DFT results

Within RPBE-D3//r2SCAN+rVV10, SiMe4 adsorbed on hydroxylated hexagonal La2O3(0001), with 10.0 OH per nm² (coverage 0.83 per nm², intact) (remark: not checked against measurements; one of several forms of this termination; the surface is metastable, as it has a lower form) is found to have an E_ads (negative for stable adsorption) of -0.58 eV.

Within rev-vdW-DF2//r2SCAN+rVV10, pyridine adsorbed on hydroxylated bixbyite Y2O3(111), with 3.1 bridging OH per nm² (coverage 0.52 per nm², intact) (remark: not checked against measurements) is found to have an E_ads (negative for stable adsorption) of -0.91 eV.

Within HSE06-D3//r2SCAN+rVV10, adsorbed NH3 on β-Ga2O3(010) after fluorination to 2.9 terminal plus 8.7 bridging F per nm² (coverage 0.73 per nm², intact) (remark: not checked against measurements; the surface is metastable, as it has a lower form; a bond of the surface opens) is found to have an E_ads (negative for stable adsorption) of -2.16 eV.

hydroxylated monoclinic ZrO2(-111) (4.5 bridging OH per nm²) with adsorbed SiCl2 (coverage 0.75 per nm², intact) was studied in r2SCAN+rVV10 (remark: not checked against measurements; a bond of the surface opens), where its E_ads (negative for stable adsorption) equals -2.58 eV.

COS on Si(100)-(2×1) bearing an OH–H pair on every dimer in the same-side (non-alternating) arrangement along the row (coverage 0.85 per nm², intact) was studied in RPBE-D3//r2SCAN+rVV10 (remark: not checked against measurements; at best metastable, as a reacted form is lower in r2SCAN+rVV10), where its E_ads (negative for stable adsorption) equals -0.23 eV.

In(NMe2)3 adsorbed on bare wurtzite ZnO(10-10) (coverage 0.54 per nm², intact) was studied in ωB97M-V//r2SCAN+rVV10 (remark: not checked against measurements; counts from the monomer, though the vapour can be largely dimers), where its E_ads (negative for stable adsorption) equals -4.44 eV.

the SF6/amorphous SiO2 adsorption system, dried surface with strained, exposed silicon and 1.4 free OH per nm² (coverage 0.69 per nm², intact) was studied in ωB97M-V//r2SCAN+rVV10 (remark: the same calculation in r2SCAN+rVV10 missed its lab check; one small patch, and a learned potential made the glass; the surface is metastable, as it has a lower form), where its E_ads (negative for stable adsorption) equals -0.35 eV.

Within r2SCAN+rVV10, SnCl4 on unpassivated, bare Ir(111) (coverage 0.98 per nm², intact) (remark: this method missed its lab check; partly dissociated, with a bond stretched by over 18%; at best metastable, as a reacted form is lower in r2SCAN+rVV10) is found to have an E_ads (negative for stable adsorption) of -3.21 eV.

SiH3CH3 adsorbed on Si-terminated C54-TiSi2(111) was studied in r2SCAN+rVV10//rev-vdW-DF2 (remark: the same calculation in rev-vdW-DF2 missed its lab check), where its adsorption energy (negative values indicate binding) equals -0.45 eV and its formation energy referenced to gas-phase CH4, SiH4 and H2 equals -0.19 eV.

propene adsorbed on bare Cu(111) (coverage 1.14 per nm², intact) was studied in r2SCAN+rVV10 (remark: this method missed its lab check), where its E_ads (negative for stable adsorption) equals -0.64 eV.

Within RPA@PBEsol//r2SCAN+rVV10, HF on Ru(0001)-(1×1)-H with H in fcc hollow sites (coverage 0.99 per nm², intact) (remark: not checked against measurements) is found to have an E_ads (negative for stable adsorption) of -0.06 eV.

ClF3 at the H-terminated 4H-SiC(0001) surface, one H atom per topmost Si (coverage 1.02 per nm², intact) was studied in RPBE-D3//r2SCAN+rVV10 (remark: not checked against measurements; at best metastable, as a reacted form is lower in r2SCAN+rVV10), where its E_ads (negative for stable adsorption) equals -0.24 eV.

Within r2SCAN+rVV10//rev-vdW-DF2, Co(acac)2 adsorbed on Al/Co-terminated CoAl(110) (acac: acetylacetonate) (remark: the same calculation in rev-vdW-DF2 missed its lab check; may be bound too weakly, as this method favours another spin; the slab's lower magnetic state isn't used) is found to have an adsorption energy (negative values indicate binding) of -2.86 eV and a ΔE_form (ref. Co(s), CH4(g), H2O(g), H2(g)) of 9.51 eV.

Within HSE06-D3//r2SCAN+rVV10, AlMe3 adsorbed on fluorinated monoclinic HfO2(-111), with 18.3 F per nm² (coverage 0.76 per nm², intact) (remark: not checked against measurements; partly dissociated, with a bond stretched by over 18%; counts from the monomer, though the vapour can be largely dimers; the surface is metastable, as it has a lower form; at best metastable, as a reacted form is lower in r2SCAN+rVV10; a bond of the surface opens) is found to have an E_ads (negative for stable adsorption) of -1.03 eV.

amorphous Si3N4 with 4.3 NH2 and 4.3 NH per nm², with adsorbed Si2Cl6 (coverage 0.86 per nm², intact) was studied in RPBE-D3//r2SCAN+rVV10 (remark: not checked against measurements; one small patch, and a learned potential made the glass; the surface is metastable, as it has a lower form), where its E_ads (negative for stable adsorption) equals -0.89 eV.

acetic acid adsorbed on Co(0001), with a full layer of H in fcc hollows (coverage 1.19 per nm², intact) was studied in rev-vdW-DF2 (remark: not checked against measurements), where its E_ads (negative for stable adsorption) equals -0.29 eV.